DFT results

the aqueous conversion of [CoCl2(H2O)4] (octahedral, quartet) to [CoCl2(H2O)2] (tetrahedral, quartet), balanced by liquid water by LC-ωPBE-D3(BJ)/SMD//B3LYP-D4 with no outer waters (remark: not checked against measurements) → standard free energy change ΔG° at 25 °C -11.8 kJ mol⁻¹
aqueous conversion of [Pb(HO2)(OH)(H2O)2] (distorted seesaw, singlet, ligand bound by 1 O, protonated at O) to [Pb(H2O2)(OH)2] (trigonal pyramidal, singlet, ligand bound by 1 OH, protonated at O and coordinated O), balanced by liquid water; ligand, in any protonation state: peroxide by PBE0-D3(BJ)/SMD//B3LYP-D4 with no outer waters (remark: not checked against measurements) → standard free energy change ΔG° at 25 °C -2.4 kJ mol⁻¹
aqueous conversion of [Sn(C2H4O7P2)(H2O)2]²⁻ (distorted seesaw, singlet, ligand bound by 2 phosphoryl O, protonated at alcohol O) to [Sn(C2H4O7P2)]²⁻ (trigonal pyramidal, singlet, ligand bound by 1 alcohol O and 2 phosphoryl O, protonated at phosphoryl O), balanced by liquid water; ligand, in any protonation state: 1-hydroxyethane-1,1-diphosphonate by PBE0-D3(BJ)/SMD//B3LYP-D4 with no outer waters (remark: not checked against measurements) → standard free energy change ΔG° at 25 °C -15.8 kJ mol⁻¹
aqueous conversion of [Ru(C6H6NO6)(H2O)2] (octahedral, doublet, ligand bound by 1 amine N and 3 carboxyl O) to [Ru(C6H6NO6)(H2O)3] (octahedral, doublet, ligand bound by 1 amine N and 2 carboxyl O), balanced by liquid water; ligand, in any protonation state: nitrilotriacetate by r²SCAN-D4/SMD//B3LYP-D4 with no outer waters (remark: not checked against measurements) → standard free energy change ΔG° at 25 °C 29.7 kJ mol⁻¹
the aqueous conversion of [Cu(C4H5NO4)(H2O)3] (octahedral, doublet, ligand bound by 1 amine N and 2 carboxyl O) to [Cu(C4H5NO4)(H2O)] (square planar, doublet, ligand bound by 1 amine N and 2 carboxyl O), balanced by liquid water; ligand, in any protonation state: iminodiacetate by ωB97M-V/SMD//B3LYP-D4 with no outer waters (remark: not checked against measurements) → standard free energy change ΔG° at 25 °C 2.8 kJ mol⁻¹
aqueous conversion of [Fe(CH3N5)2(OH)2(H2O)2]⁺ (distorted octahedral, sextet, ligand bound by 2 ring N, protonated at ring N ×2) to [Fe(CH3N5)2(OH)2(H2O)]⁺ (trigonal bipyramidal, sextet, ligand bound by 2 ring N, protonated at ring N ×2), balanced by liquid water; ligand, in any protonation state: 5-aminotetrazolate by PBE0-D3(BJ)/SMD//B3LYP-D4 with no outer waters (remark: not checked against measurements) → standard free energy change ΔG° at 25 °C 3.5 kJ mol⁻¹
aqueous conversion of [VO(C3H2O4)(OH)(H2O)2] (octahedral, singlet, ligand bound by 2 carboxyl O) to [VO2(C3H3O4)(H2O)2] (trigonal bipyramidal, singlet, ligand bound by 1 carboxyl O, protonated at carboxyl O), balanced by liquid water; ligand, in any protonation state: malonate by ωB97M-V/SMD//B3LYP-D4 with 12 explicit outer waters and a learned potential's vibrations (remark: not checked against measurements; unsure by about 10 kJ/mol) → standard free energy change ΔG° at 25 °C 23.0 kJ mol⁻¹
aqueous conversion of [Cd(NH2OH)(OH)(H2O)4]⁺ (octahedral, singlet, ligand bound by 1 amine N, protonated at O on N) to [Cd(NH2OH)(OH)(H2O)3]⁺ (trigonal bipyramidal, singlet, ligand bound by 1 amine N, protonated at O on N), balanced by liquid water; ligand, in any protonation state: hydroxylamine by ωB97M-V/SMD//B3LYP-D4 with no outer waters (remark: not checked against measurements) → standard free energy change ΔG° at 25 °C 5.7 kJ mol⁻¹
aqueous conversion of [Ta(O2)2(OH)2(H2O)]⁻ (distorted pentagonal bipyramidal, singlet, ligand bound by 4 O) to [Ta(O2)2(OH)2]⁻ (trigonal prismatic, singlet, ligand bound by 4 O), balanced by liquid water; ligand, in any protonation state: peroxide by LC-ωPBE-D3(BJ)/SMD//B3LYP-D4 with no outer waters (remark: not checked against measurements) → standard free energy change ΔG° at 25 °C 6.1 kJ mol⁻¹
the aqueous conversion of [BiF4(H2O)]⁻ (distorted square pyramidal, singlet) to [BiF4]⁻ (seesaw, singlet), balanced by liquid water by ωB97M-V/SMD//B3LYP-D4 with no outer waters (remark: not checked against measurements) → standard free energy change ΔG° at 25 °C -6.3 kJ mol⁻¹
aqueous conversion of [In(S2O3)(H2O)5]⁺ (octahedral, singlet, ligand bound by 1 S) to [In(S2O3)(H2O)6]⁺ (pentagonal bipyramidal, singlet, ligand bound by 1 S), balanced by liquid water; ligand, in any protonation state: thiosulfate by LC-ωPBE-D3(BJ)/SMD//B3LYP-D4 with no outer waters (remark: not checked against measurements) → standard free energy change ΔG° at 25 °C 28.8 kJ mol⁻¹
aqueous conversion of [Ta(HPO4)(OH)4(H2O)]⁻ (octahedral, singlet, ligand bound by 1 phosphoryl O, protonated at phosphoryl O) to [Ta(H2PO4)(OH)5]⁻ (octahedral, singlet, ligand bound by 1 phosphoryl O, protonated at phosphoryl O ×2), balanced by liquid water; ligand, in any protonation state: phosphate by r²SCAN-D4/SMD//B3LYP-D4 with no outer waters (remark: not checked against measurements) → standard free energy change ΔG° at 25 °C 4.6 kJ mol⁻¹
aqueous conversion of [ScCl(OH)(H2O)4]⁺ (octahedral, singlet) to [ScCl(OH)(H2O)5]⁺ (pentagonal bipyramidal, singlet), stoichiometry completed with H₂O(l) by r²SCAN-D4/SMD//B3LYP-D4 with no outer waters (remark: not checked against measurements) → standard free energy change ΔG° at 25 °C 14.8 kJ mol⁻¹
aqueous conversion of [TaO(C3H2O4)(OH)2(H2O)]⁻ (distorted octahedral, singlet, ligand bound by 2 carboxyl O) to [TaO(C3H2O4)(OH)2]⁻ (square pyramidal, singlet, ligand bound by 2 carboxyl O), balanced by liquid water; ligand, in any protonation state: malonate by r²SCAN-D4/SMD//B3LYP-D4 with no outer waters (remark: not checked against measurements) → standard free energy change ΔG° at 25 °C 12.9 kJ mol⁻¹
aqueous conversion of [Ge(HPO4)(OH)3]⁻ (tetrahedral, singlet, ligand bound by 1 phosphoryl O, protonated at phosphoryl O) to [Ge(H2PO4)(OH)4]⁻ (trigonal bipyramidal, singlet, ligand bound by 1 phosphoryl O, protonated at phosphoryl O ×2), balanced by liquid water; ligand, in any protonation state: phosphate by PBE0-D3(BJ)/SMD//B3LYP-D4 with no outer waters (remark: not checked against measurements) → standard free energy change ΔG° at 25 °C 5.5 kJ mol⁻¹
aqueous conversion of [Mn(OH)2(H2O)4]⁺ (octahedral, quintet) to [Mn(OH)2(H2O)3]⁺ (square pyramidal, quintet), stoichiometry completed with H₂O(l) by PBE0-D3(BJ)/SMD//B3LYP-D4 with no outer waters (remark: not checked against measurements) → standard free energy change ΔG° at 25 °C 2.4 kJ mol⁻¹
aqueous conversion of [Y(C3H2O4)(H2O)5]⁺ (capped trigonal prismatic, singlet, ligand bound by 2 carboxyl O) to [Y(C3H2O4)(H2O)7]⁺ (square antiprismatic, singlet, ligand bound by 1 carboxyl O), balanced by liquid water; ligand, in any protonation state: malonate by r²SCAN-D4/SMD//B3LYP-D4 with no outer waters (remark: not checked against measurements) → standard free energy change ΔG° at 25 °C 7.1 kJ mol⁻¹
aqueous conversion of [ZrCl3(H2O)4]⁺ (pentagonal bipyramidal, singlet) to [ZrCl3(H2O)3]⁺ (octahedral, singlet), stoichiometry completed with H₂O(l) by ωB97M-V/SMD//B3LYP-D4 with no outer waters (remark: not checked against measurements) → standard free energy change ΔG° at 25 °C 7.0 kJ mol⁻¹
aqueous conversion of [Hf(NH2O)(OH)(H2O)5]²⁺ (distorted dodecahedral, singlet, ligand bound by 1 O on N and 1 amine N) to [Hf(NH2OH)(OH)2(H2O)3]²⁺ (octahedral, singlet, ligand bound by 1 O on N, protonated at amine N), balanced by liquid water; ligand, in any protonation state: hydroxylamine by LC-ωPBE-D3(BJ)/SMD//B3LYP-D4 with no outer waters (remark: not checked against measurements) → standard free energy change ΔG° at 25 °C -10.5 kJ mol⁻¹
aqueous conversion of [Ga(NH3)4(H2O)2]³⁺ (octahedral, singlet) to [Ga(NH3)4(H2O)]³⁺ (trigonal bipyramidal, singlet), stoichiometry completed with H₂O(l) by r²SCAN-D4/SMD//B3LYP-D4 with no outer waters (remark: not checked against measurements) → standard free energy change ΔG° at 25 °C 15.5 kJ mol⁻¹
aqueous conversion of [Ti(HPO4)(OH)3(H2O)2]⁻ (distorted octahedral, singlet, ligand bound by 1 phosphoryl O, protonated at phosphoryl O) to [Ti(HPO4)(OH)3(H2O)]⁻ (octahedral, singlet, ligand bound by 2 phosphoryl O, protonated at phosphoryl O), balanced by liquid water; ligand, in any protonation state: phosphate by r²SCAN-D4/SMD//B3LYP-D4 with no outer waters (remark: not checked against measurements) → standard free energy change ΔG° at 25 °C -3.7 kJ mol⁻¹
aqueous reaction taking the octahedral singlet complex [SnF(OH)₃(H₂O)₂] to the trigonal bipyramidal singlet complex [SnF(OH)₃(H₂O)], stoichiometry completed with H₂O(l) by LC-ωPBE-D3(BJ)/SMD//B3LYP-D4 with no outer waters (remark: not checked against measurements) → standard free energy change ΔG° at 25 °C 8.9 kJ mol⁻¹
aqueous conversion of [Fe(C2H7NO)(H2O)4]²⁺ (octahedral, quintet, ligand bound by 1 alcohol OH and 1 amine N, protonated at coordinated alcohol O) to [Fe(C2H7NO)(H2O)5]²⁺ (octahedral, quintet, ligand bound by 1 amine N, protonated at alcohol O), balanced by liquid water; ligand, in any protonation state: ethanolamine by PBE0-D3(BJ)/SMD//B3LYP-D4 with no outer waters (remark: not checked against measurements) → standard free energy change ΔG° at 25 °C 13.0 kJ mol⁻¹
aqueous conversion of [HfCl(H2O)7]³⁺ (dodecahedral, singlet) to [HfCl(H2O)8]³⁺ (capped square antiprismatic, singlet), stoichiometry completed with H₂O(l) by ωB97M-V/SMD//B3LYP-D4 with no outer waters (remark: not checked against measurements) → standard free energy change ΔG° at 25 °C 25.8 kJ mol⁻¹